Computed values

a-InGaZnO$_{4}$ model prepared by cooling at 270 K/ps, Zn atom (bonded to 4 O; to 5 O without the defect; 3.91 Å from the defect) at an O vacancy (charge 0; the missing O was bonded to 2 In and 1 Ga; nearest metals Ga at 1.6 Å, In at 1.7 Å, In at 2.5 Å, In at 3.5 Å and In at 3.5 Å) by r2SCAN meta-GGA (remark: not checked against measurements; a learned potential made the glass; with the core hole its sign may differ) → initial-state Zn 1s binding-energy shift (relative to its element's mean in the defect-free film) 0.22 eV, initial-state Zn 1s binding-energy shift (relative to the same atom without the defect) -0.04 eV